## vacuum-separated Hf0.5Zr0.5O2 (-111) slab containing 8 cation layers and constructed from the monoclinic structure (space group P21/c), bare, with alternating planes of hafnium and zirconium
r2SCAN+rVV10 results
remark: not checked against measurements
average M–O_2c bond length at the lower-vacuum-level surface: 1.97 angstrom
⟨q_Bader⟩ of O bound to 2 cations at the lower-E_vac surface: -1.21 e
average M–O_3c bond length at the lower-vacuum-level surface: 2.14 angstrom
⟨q_Bader⟩ of O bound to 3 cations at the lower-E_vac surface: -1.33 e
average M–O_4c bond length at the lower-vacuum-level surface: 2.19 angstrom
⟨q_Bader⟩ of O bound to 4 cations at the lower-E_vac surface: -1.36 e